Calculated properties

## ScTl5O4 (C2/c)
r²SCAN+rVV10 results
bulk modulus: 26 GPa